crystal & space group & system & method & remark & result \\
\hline
hexagonal Ru & P6$_{3}$/mmc & cleavage fracture on a (0001) plane decorated with Mn_Ru substitutional defects, 3.95 Mn per nm² or 1 per 4 primitive cells of the plane, neutral cell, cut between atomic planes 2.13 Å apart & r²SCAN & r2SCAN probably overstates the clean faces' magnetism & normal traction T$_{n}$ at rigid opening δ = 0.25 Å 29.2 GPa; normal traction T$_{n}$ at rigid opening δ = 0.45 Å 36.0 GPa; normal traction T$_{n}$ at rigid opening δ = 0.56 Å 36.7 GPa; normal traction T$_{n}$ at rigid opening δ = 0.65 Å 36.3 GPa; normal traction T$_{n}$ at rigid opening δ = 0.9 Å 32.2 GPa; normal traction T$_{n}$ at rigid opening δ = 1.4 Å 20.4 GPa \\
4H-SiC & P63mc & Ir on Si's site, 4H polytype, charge +1, on the Si site with 4 C at 1.88 to 1.89 Å, atom: C with 3 Si at 1.90 Å and 1 Ir at 1.98 Å, 2.0 Å from the defect & HSE06 ΔSCF on r2SCAN geometries & such values missed their lab check & C 1s core-level shift relative to the same site in the perfect crystal 1.02 eV; C 1s core-level shift with respect to the site-averaged pristine bulk value 0.99 eV \\
amorphous InGaZnO4 (cooled at 3 K/ps) & - & O atom (bonded to 2 In and 1 Ga; 3.64 Å from the defect) at interstitial H (charge -1; as a hydroxyl; nearest metals Ga at 2.4 Å, Ga at 2.4 Å, Zn at 2.6 Å, Ga at 3.2 Å and Ga at 3.3 Å) & r²SCAN & such values missed their lab check; a learned potential made the glass; it may ionize in a larger cell; metals trap two of the electrons, and in HSE06 such forms are almost never as stable as charge +1 & ¹⁷O quadrupolar coupling constant C_Q 3.80 MHz; quadrupolar asymmetry parameter η$_{Q}$ 0.56 \\
cubic BN (F-43m) with Ge on 6.25% of the B sites (5.3×10²¹ cm⁻³) & - & periodic array of neutral dopants, at the undoped r2SCAN lattice, no spin-orbit coupling & HSE06 on r2SCAN geometries & not checked against measurements & Fermi level position above the conduction band edge of the undoped host in the rigid-band approximation (RBA) at the same electron count 1.160 eV; electronic density of states at E$_{F}$ from the undoped band structure, rigidly filled with the same number of conduction electrons 7.8e+21 per eV per cm³ \\